First-principles data

hexagonal ZrIrSi (P$\bar{6}$2m, #189) / r2SCAN meta-GGA / optical reflectivity R at 450 nm 47 % / optical reflectivity R at 550 nm 52 % / optical reflectivity R at 633 nm 51 % / optical reflectivity R at 650 nm 51 %